Calculated properties

According to DFT (r2SCAN), cubic trimolybdenum silicide (Pm$\bar{3}$n) (Cr3Si-type structure, in shear on (011) along [100], other stresses relaxed) (remark: past the first instability in r2SCAN) has a d$_{min}$(Mo–Si) at peak stress (neighbor pairs of the unstrained lattice) of 2.52 Å, a length of the longest original Mo–Si bond at the stress maximum of 3.04 Å, a shortest Mo–Mo bond length at peak stress among bonds present in the unstrained crystal of 2.48 Å and a maximum Mo-Mo distance at maximum stress among pairs that are neighbors at zero strain of 2.52 Å.